First-principles data

Task: estimate the r2SCAN meta-GGA result for Ba2ScNbO6 [P4/mmm] (-3% (001) biaxial strain) (remark: doubtful).
Answer: electron effective mass 0.44 m_e